DFT results

Task: estimate the DFT-PBEsol result for ordered PtGe0.5Si0.5 (space group Cm, #8).
Answer: mean bond length between the Pt site and its 8 nearest neighbours 2.679 angstrom

Q: What does DFT (r2SCAN) give for Pt2Mg2Sr2Si3Ge (space group C2, #5)?
A: The mean bond length between the Pt site and its 8 nearest neighbours is 2.808 angstrom.